## orthorhombic Pt2Al (Pnma), palladium replacing platinum (Pd_Pt) (site 2 of 2), 12.5% Pd
DFT-r2SCAN results
electronic DOS in a window of about ±0.4 eV centered on the Fermi energy: 0.339 states/eV per atom